Calculated properties

crystal; space group; method; energy relative to the composition-weighted average of Sr2CdBi2 and Sr2ZnBi2 in their Cmc21 forms [meV/atom]
Sr4ZnCdBi4; Cm; SOGGA11; 2.582